r²SCAN+D3(BJ)-ATM run on SrCa2TeO6 [R-3], N substituting for O, 1 in 18 finished: net spin magnetic moment per cell = 1 μB, largest single-site spin moment (m_max) = 0.697 μB
r²SCAN0 run on RaMoF₆ [R3̄m, rhombohedral], S atom occupying a F lattice site (SF), 1 in 18 finished: net spin magnetic moment per cell = 5 μB, largest single-site spin moment (m_max) = 1.266 μB
GGA-PBEsol run on ordered Mg₀.₁₂₅Cd₀.₁₂₅Zn₀.₇₅S [P4̄2m, tetragonal], neutral missing Zn atom (VZn) (site 1 of 3), 32-atom cell (remark: doubtful) finished: net spin magnetic moment per cell = 0.394 μB, largest single-site spin moment (m_max) = 0.050 μB
optPBE-vdW run on scheelite gadolinium vanadate, Cl atom occupying an O lattice site (Cl_O), 1 in 16 finished: net spin magnetic moment per cell = 29 μB, largest single-site spin moment (m_max) = 6.778 μB
HSE06 run on In₅NP₄ [Cm, monoclinic], neutral missing P atom (VP) (site 3 of 4), 30-atom cell (remark: doubtful) finished: net spin magnetic moment per cell = 0.500 μB, largest single-site spin moment (m_max) = 0.066 μB
GGA-PBEsol run on CdGa₄Bi₄S [Cm, monoclinic], neutral missing Bi atom (VBi) (site 3 of 4), 30-atom cell (remark: doubtful) finished: net spin magnetic moment per cell = 0.207 μB, largest single-site spin moment (m_max) = 0.017 μB
r²SCAN run on D019 Fe₃Sn [P6₃/mmc, hexagonal], Mg atom occupying a Sn lattice site (MgSn), 1 in 6 (remark: doubtful) finished: net spin magnetic moment per cell = 47.54 μB
GGA-PBEsol run on Cd2HgS2Te [I-4m2], Sb substituting for Te, 1 in 5 (remark: doubtful) finished: net spin magnetic moment per cell = 0.249 μB, largest single-site spin moment (m_max) = 0.054 μB
rVV10 run on Ge₂Bi₂S₂Te₃ [R3m, rhombohedral], P atom occupying a S lattice site (PS) (next to 3 Bi), 1 in 8 (remark: doubtful: the moment doesn't fit the electron count, so bands are partly filled on this k-mesh) finished: net spin magnetic moment per cell = 0.775 μB, largest single-site spin moment (m_max) = 0.138 μB
r²SCAN+rVV10 run on VNbO₄ [P2/c, monoclinic], S atom occupying an O lattice site (S_O) (next to 2 Nb and 1 V), 1 in 16 finished: net spin magnetic moment per cell = 8 μB, largest single-site spin moment (m_max) = 1.688 μB
r²SCAN run on MnFeSi₄ [P4/mmm, tetragonal], Pb atom occupying a Si lattice site (PbSi) (next to 4 Mn and 1 Si), 1 in 36 (remark: doubtful) finished: net spin magnetic moment per cell = 9.292 μB
vdW-DF-cx run on ordered Ga₀.₈₇₅Al₀.₁₂₅As [R3, rhombohedral], Ti atom occupying a Ga lattice site (TiGa) (site 3 of 3), 1 in 14 finished: net spin magnetic moment per cell = 0.926 μB, largest single-site spin moment (m_max) = 0.772 μB
HSE06 run on ordered Mg₀.₅Zn₀.₅Co₂S₄ [F4̄3m, cubic], neutral Cu interstitial (Cuᵢ), 28-atom cell (remark: doubtful) finished: net spin magnetic moment per cell = 0.250 μB, largest single-site spin moment (m_max) = 0.433 μB
r²SCAN+D3(BJ)-ATM run on ordered ZnS₀.₁₂₅Se₀.₈₇₅ [P3m1, trigonal], neutral missing Zn atom (VZn) (site 3 of 8), 48-atom cell (remark: doubtful: the moment doesn't fit the electron count, so bands are partly filled on this k-mesh) finished: net spin magnetic moment per cell = 0.687 μB, largest single-site spin moment (m_max) = 0.092 μB
LDA run on hexagonal yttrium oxide [P3̄m1, trigonal], Na atom occupying an Y lattice site (NaY), 1 in 18 (remark: doubtful: the moment doesn't fit the electron count, so bands are partly filled on this k-mesh) finished: net spin magnetic moment per cell = 1.816 μB, largest single-site spin moment (m_max) = 0.132 μB
GGA-PBEsol run on CaAgF₃ [R3c, rhombohedral], neutral Ag on the Ca site (AgCa), 30-atom cell finished: net spin magnetic moment per cell = 1 μB, largest single-site spin moment (m_max) = 0.307 μB